Calculated properties

TlGaZr2O6 (Amm2)
functional: HSE06@PBE
computed band gap: 2.75 eV